Calculated properties

Crystal  System  Functional  Remark  Result
HNEt2 adsorbed on Si(100)-(2×1), with one OH and one H on each dimer, and every OH on the same side of the row  coverage 0.85 per nm², intact  RPBE-D3//r2SCAN+rVV10  not checked against measurements  adsorption energy (negative if bound) -0.86 eV
CH3F adsorbate on the (0001) surface of α-quartz SiO2 with a geminal silanol coverage of 9.7 per nm²  coverage 0.70 per nm², intact  r2SCAN+rVV10  this method missed its lab check  adsorption energy (negative if bound) -0.32 eV
TiCl4 adsorbed on fluorinated α-Al2O3(1-102) with 8.2 terminal F and 8.2 bridging F per nm²  coverage 0.82 per nm², intact  rev-vdW-DF2//r2SCAN+rVV10  not checked against measurements; the surface is metastable, as it has a lower form; at best metastable, as a reacted form is lower in r2SCAN+rVV10; a bond of the surface opens  adsorption energy (negative if bound) -1.30 eV
iPrOH adsorbed on amorphous Si3N4 with 4.3 NH2 and 4.3 NH per nm²  coverage 0.86 per nm², intact  rev-vdW-DF2//r2SCAN+rVV10  not checked against measurements; one small patch, and a learned potential made the glass; the surface is metastable, as it has a lower form  adsorption energy (negative if bound) -0.81 eV
OH adsorbed on aminated monoclinic HfO2(001), with 3.8 bridging NH2 and 3.8 bridging OH per nm²  coverage 0.95 per nm², intact  RPBE-D3//r2SCAN+rVV10  not checked against measurements; the surface is metastable, as it has a lower form  adsorption energy (negative if bound) -1.48 eV
cyclo[C(CHCH2)CHCHCHCHCH] adsorbed on Ru(0001) precovered with 2.0 CN per nm²  1.02 nm² cell  optB88-vdW//rev-vdW-DF2  the same calculation in rev-vdW-DF2 missed its lab check on clean surfaces  adsorption energy E_ads (negative = bound) -3.61 eV; ΔE_ads relative to the clean surface (positive = weaker adsorption) -0.23 eV